DFT results

According to HSE, monoclinic ordered In$_{0.5}$Al$_{0.5}$P$_{0.25}$Sb$_{0.5}$As$_{0.25}$ (C2, No. 5) has a crystal density of 4.724 g/cm3, an average nearest-neighbour interatomic distance of 2.525 angstrom, a unit-cell parameter a of 8.566 angstrom, a length of lattice vector b of 12.10 angstrom, a length of lattice vector c of 6.056 angstrom and a conventional unit cell angle β of 134.8 deg.
At the HISS level, rhombohedral MgGe$_3$S$_2$Se$_2$ (R$\bar{3}$m, No. 166) shows a theoretical lowest direct bandgap of 0.996 eV and a reciprocal of the direction-averaged inverse hole effective mass of 0.170 m_0.
At the r²SCAN level, orthorhombic ordered Cd$_{0.25}$Zn$_{0.75}$S (Amm2, No. 38) (remark: without LO-TO splitting) shows a highest Γ-point phonon frequency of 350 1/cm.
At the GGA-PBEsol level, Sr2TiNbO6 (I4/m) shows a crystal density of 5.535 g/cm3, an average nearest-neighbour interatomic distance of 2.111 angstrom, a unit-cell parameter a of 5.579 angstrom, a length of lattice vector c of 7.943 angstrom and a mean distance d$_{avg}$ of the 6 nearest atoms from the Ti site of 1.972 angstrom.
At the r²SCAN level, tetragonal YRuPdSi$_2$ (I$\bar{4}$m2, No. 119) shows a (ρλ)_c of 11.95 10⁻¹⁶ Ω m².
At the HISS level, tetragonal Li$_4$CuSi (P4/mmm, No. 123) (in the Au$_4$CuSi lattice) shows an average DOS within approximately ±0.2 eV of the Fermi level of 0.314 states/eV per atom.
At the r2SCAN+rVV10 level, trigonal ZrMoSe$_3$Te (P3m1, No. 156) (+1% biaxial (0001) strain at constant perpendicular cell length) shows an average nearest-neighbour interatomic distance of 2.656 angstrom, a shortest Te–neighbor distance in the first coordination shell of 2.897 angstrom and a longest Te–X distance (X = first-shell neighbor) of 2.897 angstrom.
At the HISS level, tetragonal HfTi$_4$MoN$_6$ (P4/mmm, No. 123) shows an average DOS within approximately ±0.4 eV of the Fermi level of 0.371 states/eV per atom.
According to rev-vdW-DF2, Nb4B2SnTe (P-6m2) has an average DOS within approximately ±0.2 eV of the Fermi level of 0.423 states/eV per atom.
According to GGA-PBEsol, orthorhombic Fe$_6$Al$_3$VSi$_2$ (Cmmm, No. 65) (ε_[001] = +1.6%, uniaxial) has a volume of 11.0 Å³ per atom.
At the LDA+U level, tetragonal BaAg$_2$GaGe (I4mm, No. 107) shows an average DOS within approximately ±0.2 eV of the Fermi level of 0.411 states/eV per atom.
According to GGA-PBEsol, tetragonal ordered HgSn$_{0.5}$Si$_{0.5}$As$_2$ (I$\bar{4}$, No. 82) (+2% biaxial (001) strain at constant perpendicular cell length) has a theoretical energy band gap of 0.00 eV.
At the GGA-PBEsol level, tetragonal CsLiCdS$_2$ (I$\bar{4}$m2, No. 119) shows a softest optical mode frequency at q = 0 (negative if unstable) of 50.88 1/cm, a mean high-frequency relative permittivity of 4.749, an isotropically averaged refractive index n(λ → ∞) of 2.179 and a birefringence Δn (n$_e$ − n$_o$) of -0.141.
According to PET-OMAD-S (machine-learned potential), orthorhombic GaAlAsN (Pmc2$_1$, No. 26) has a G$_{Hill}$ of 58.22 GPa, a VRH-averaged elastic modulus E of 148.3 GPa, a Poisson's ratio (Voigt–Reuss–Hill average) of 0.274, a calculated Vickers hardness (empirical relation) of 8.791 GPa, a v$_L$ (polycrystal) of 6.216 km/s and a transverse elastic wave velocity in the polycrystal of 3.469 km/s.
According to HSE, L12 Pt$_3$Cd (+1.6% biaxial (001) strain at constant perpendicular cell length) has a softest optical mode frequency at q = 0 (negative if unstable) of 103.4 1/cm.
According to HSE, monoclinic PbCd$_4$Te$_2$Se$_3$ (Cm, No. 8) has a theoretical energy band gap of 1.98 eV.